{"formula": "Fe2PdNi5", "sg": "Pbam", "xc": "EAM (force field)", "cell volume per atom [Å^3/atom]": 11.7}
{"formula": "ordered LaAl0.75In0.25Se2", "sg": "Cm", "xc": "HSE06", "cell volume per atom [Å^3/atom]": 25.1}